At the WC level, MgZrPdHg in F-43m shows an E_form of -0.50 eV per atom.
According to HSE12, K3BBi2 in C2/c has a calculated band gap of 1.38 eV.
According to GLLB-SC, As₂SO₂ in C2, #5 (+1.5% biaxial strain in the (001) plane) has a mh* (harmonic average over directions) of 1.271 m_0.
According to PET-MAD-S 1.6 (machine-learned potential), BiAcK₂Te₄ in P2/m, #10 has a polycrystalline shear modulus in the Voigt-Reuss-Hill approximation of 14.19 GPa, an E_Hill of 35.70 GPa, a Hill-averaged Poisson ratio of 0.258, a polycrystalline longitudinal sound velocity of 2.832 km s⁻¹, a vt (polycrystal) of 1.618 km s⁻¹ and a Debye temperature (elastic) of 157.5 K.
At the DFT-HSE06 level, HfCs₂I₃Cl₃ in Fmm2, #42 shows a calculated smallest direct gap of 3.433 eV.
According to DFT-r2SCAN, Fe5PtNi6 in Cmmm (remark: doubtful: it includes the strain energy of another functional's geometry) has an E_form of -0.12 eV per atom.
According to r2SCAN+D3(BJ), GaIn₇Se₄S₄ in P3m1, #156 (+3% biaxial strain in the (0001) plane, other dimensions held) has a calculated smallest direct gap of 0.644 eV.
At the DFT-PBEsol level, CeNa₂N₂ in P3̄m1, #164 shows a volume per atom of 15.3 A^3/atom.